With HSE, we obtain for rhombohedral ScIn3O6 [R-3] (on the lattice of Y3ScO6) a computed direct band gap of 3.050 eV.

With HSE, we obtain for orthorhombic Cd3Sn2Se2Te3 [Imm2] a computed Eg of 0.00 eV.

Calculations on cubic AlCo7 [Fm-3m] with v2-sregTM yield a magnetization M of 1.35 μB/atom.

Calculations on tetragonal IrBa2O4 [I4/mmm] with r²SCAN+D3(BJ) yield a ΔEf of -2.17 eV per atom.